Cs2CaI2Cl2 (space group I4/mmm) / LAK (remark: doubtful: it includes the strain energy of another functional's geometry) / alloy formation enthalpy from the I4/mmm parent compounds Cs2CaI4 and Cs2CaCl4: 91.89 meV/atom